Simulation summary

formula	case	method	remark	average inverse phonon lifetime due to defects at 2 THz [ns⁻¹]	average inverse phonon lifetime due to defects at 3 THz [ns⁻¹]	average inverse phonon lifetime due to defects at 4 THz [ns⁻¹]	average inverse phonon lifetime due to defects at 6 THz [ns⁻¹]	average inverse phonon lifetime due to defects at 8 THz [ns⁻¹]	average inverse phonon lifetime due to defects at 12 THz [ns⁻¹]
4H-carborundum	H at an interstitial site, 4H polytype, charge +1, no free-carrier scattering, 1e20 defects/cm³	r²SCAN + T-matrix and Boltzmann transport	this method missed its lab check on dopants that give free carriers; the defect's scattering is probably a little low; rough, as an atom is too loosely held to be harmonic	0.21	2.3	140	48	26	58